formula & system & functional & remark & result \\
\hline
dehydrated amorphous SiO$_2$ with strained, exposed Si sites and 1.4 free OH/nm² & surface O atom (bonded to H and Si, and to Hf of the adsorbate; 0.2 Å above the adsorbate-free surface's top heavy atom) beside reacted HfF4 (split into F2Hf (on O) and 2 × F (on Si)), surface concentration Γ = 0.69 nm⁻² & r2SCAN ΔSCF on r2SCAN+rVV10 geometries & its lab check passed, but had no case like this; one small patch, and a learned potential made the glass; the surface is metastable, as it has a lower form; other products may be lower & O 1s BE (vs. E$_{vac}$ of the adsorbate-free surface, one-point calibration to experiment) 539.73 eV; XPS chemical shift of O 1s from the substrate component 1.56 eV; initial-state contribution to the substrate-referenced oxygen 1s binding-energy shift 1.00 eV; final-state contribution to the O 1s core-level shift relative to the substrate peak 0.56 eV \\
am-HfO$_2$ with a surface OH concentration of 6.7 per nm² & O atom (in C5H9O2; bonded to C, and to Hf of the surface; one of 2 alike) of reacted tBuCOOH (split into C5H9O2 (on Hf) and H (on O)), surface concentration Γ = 0.84 nm⁻² & HSE06 ΔSCF on r2SCAN+rVV10 geometries & its lab check passed, but had no case like this; one small patch, and a learned potential made the glass; other products may be lower & O 1s BE (vs. E$_{vac}$ of the adsorbate-free surface, one-point calibration to experiment) 536.21 eV; XPS chemical shift of O 1s from the substrate component 1.86 eV \\
hydroxylated α-Al2O3(0001), with 15.3 bridging OH per nm² & surface O atom (bonded to H and 2 Al, and to Al of the adsorbate; donating 2 H bonds to O; 0.2 Å above the adsorbate-free surface's top heavy atom) beside the adsorbed product of the step O-H* + AlMe3 → O-AlMe2* + CH4, coverage 0.73 per nm² & r2SCAN ΔSCF on r2SCAN+rVV10 geometries & its lab check passed, but had no case like this; the product may have lower forms & O 1s BE (vs. E$_{vac}$ of the adsorbate-free surface, one-point calibration to experiment) 536.11 eV; XPS chemical shift of O 1s from the substrate component 1.87 eV; initial-state contribution to the substrate-referenced oxygen 1s binding-energy shift 1.33 eV; final-state contribution to the O 1s core-level shift relative to the substrate peak 0.54 eV \\
hydroxylated wurtzite ZnO(0001), with 5.6 bridging OH per nm² & O atom (in C2H6GaO; bonded to H and Ga, and to Zn of the surface) of the adsorbed product of the step O-GaEt2* + H2O → O-GaEt(OH)* + C2H6 (earlier: GaEt3 binds at O-H and loses Et as C2H6), coverage 0.92 per nm² & PBEsol ΔSCF on r2SCAN+rVV10 geometries & its lab check passed, but had no case like this; the slab has an unscreened polarization field; the slab's own field lowers the top's lines by roughly 0.2 eV against the substrate's; the product may have lower forms & O 1s BE (vs. E$_{vac}$ of the adsorbate-free surface, one-point calibration to experiment) 535.00 eV; XPS chemical shift of O 1s from the substrate component 1.47 eV \\
clean β-Si$_3$N$_4$(0001) slab & O atom (bonded to C, and to Si of the surface) of intact adsorbed CO, surface concentration Γ = 0.67 nm⁻² & PBEsol ΔSCF on r2SCAN+rVV10 geometries & its lab check passed, but had no case like this; the surface is metastable, as it has a lower form; less sure, as electrons probably drifted into a level that the hole pulls down & O 1s BE (vs. E$_{vac}$ of the adsorbate-free surface, one-point calibration to experiment) 538.56 eV \\
pristine monoclinic ZrO$_2$($\bar{1}$11) & surface O atom (bonded to 3 Zr, and to Si of the adsorbate; 0.2 Å below the adsorbate-free surface's top heavy atom) beside reacted Si2Cl6 (split into Cl4Si2 (on O and Zr) and 2 × Cl (on Zr)), surface concentration Γ = 0.75 nm⁻² & HSE06 ΔSCF on r2SCAN+rVV10 geometries & its lab check passed, but had no case like this; other products may be lower & O 1s BE (vs. E$_{vac}$ of the adsorbate-free surface, one-point calibration to experiment) 537.13 eV; XPS chemical shift of O 1s from the substrate component 1.95 eV \\
HfO$_2$ (amorphous) contacted on both sides by Ti$_3$AlC(001) & O atom (bonded to 4 Hf at 2.01 to 2.48 Å; 4.2 Å into the amorphous HfO2 from the electrode's outer plane) in a stack & PBEsol ΔSCF on r2SCAN geometries & atoms' shifts narrowly missed their lab check; one small model of the interface; the stack's own moments are left out; the oxide's binding energies are probably too high & O 1s CEBE (zero at E$_F$, scale calibrated to one measured line) 531.63 eV \\
O-covered Ir(111) (0.25 ML, fcc sites, 2×2) & surface O atom (bonded to 3 Ir, and to Ga of the adsorbate; level with the adsorbate-free surface's top heavy atom) beside intact adsorbed GaEt3, surface concentration Γ = 0.98 nm⁻² & r2SCAN ΔSCF on r2SCAN+rVV10 geometries & its lab check passed, but had no case like this; at best metastable, as a reacted form is lower & oxygen 1s electron binding energy below the Fermi level after calibration against a single experimental peak 530.50 eV \\
hydrogen-passivated Si(111) surface with one H per outermost Si atom & O atom (in C5H9O2; bonded to H and C; donating an H bond to O) of reacted acetylacetone (enol) (turned into C5H9O2 (with H from the slab, on Si)), surface concentration Γ = 0.87 nm⁻² & r2SCAN ΔSCF on r2SCAN+rVV10 geometries & other products may be lower & O 1s BE (vs. E$_{vac}$ of the adsorbate-free surface, one-point calibration to experiment) 537.38 eV \\
gaseous propionic acid (EtCOOH) & O atom (bonded to H and C), single molecule in vacuum & r2SCAN ΔSCF on r2SCAN+rVV10 geometries & - & oxygen 1s ionisation energy referred to the vacuum level and calibrated against one measured line 540.01 eV; XPS chemical shift of O 1s vs. O bonded to 2 H in H$_2$O(g) 0.11 eV; O 1s BE shift, initial-state part (reference: O bonded to 2 H in gas-phase H$_2$O) 1.25 eV; core-hole screening part of the O 1s CLS relative to O coordinated to 2 H in an isolated H$_2$O molecule -1.14 eV \\
Ru(0001), with a full layer of H in fcc hollows & O atom (in CHOS; bonded to C) of reacted COS (turned into CHOS (with H from the slab, on Ru)), coverage 0.99 per nm² & r2SCAN ΔSCF on r2SCAN+rVV10 geometries & its lab check passed, but had no case like this; other products may be lower; a charge-transfer final state, so the main line may lie higher & oxygen 1s electron binding energy below the Fermi level after calibration against a single experimental peak 531.31 eV \\
bare anatase TiO2(101) & O atom (in ClMoO2; bonded to Mo) of the adsorbed product of the step MoO2Cl2 → MoO2Cl* + Cl*, coverage 0.86 per nm² & PBEsol ΔSCF on r2SCAN+rVV10 geometries & its lab check passed, but had no case like this; the product may have lower forms & O 1s BE (vs. E$_{vac}$ of the adsorbate-free surface, one-point calibration to experiment) 536.81 eV; XPS chemical shift of O 1s from the substrate component 1.14 eV \\
p(2×1)-O/Mo(110) (0.5 ML, threefold hollow) & O atom (bonded to C, and to 2 Mo of the surface; O-C 1.30 Å, O-surface Mo 2.17 to 2.21 Å) of intact adsorbed W(CO)6, surface concentration Γ = 0.89 nm⁻² & r2SCAN ΔSCF on r2SCAN+rVV10 geometries & its lab check passed, but had no case like this; at best metastable, as a reacted form is lower & oxygen 1s electron binding energy below the Fermi level after calibration against a single experimental peak 531.59 eV \\
Al$_2$O$_3$ (amorphous) contacted on both sides by TiN(001) & O atom (bonded to 3 Al at 1.74 to 1.82 Å; 3.9 Å into the amorphous Al2O3 from the electrode's outer plane) in a stack & PBEsol ΔSCF on r2SCAN geometries & atoms' shifts narrowly missed their lab check; one small model of the interface; the stack has a lower, rebuilt form; the oxide's binding energies are probably too high & O 1s CEBE (zero at E$_F$, scale calibrated to one measured line) 532.59 eV \\
am-InGaZnO$_4$ with a surface OH concentration of 6.9 per nm² & surface O atom (bonded to H and Ga, and to Si of the adsorbate; 0.5 Å below the adsorbate-free surface's top heavy atom) beside intact adsorbed SiCl4, surface concentration Γ = 0.86 nm⁻² & PBEsol ΔSCF on r2SCAN+rVV10 geometries & its lab check passed, but had no case like this; one small patch, and a learned potential made the glass; the surface is metastable, as it has a lower form; at best metastable, as a reacted form is lower & O 1s BE (vs. E$_{vac}$ of the adsorbate-free surface, one-point calibration to experiment) 537.96 eV; XPS chemical shift of O 1s from the substrate component 3.31 eV \\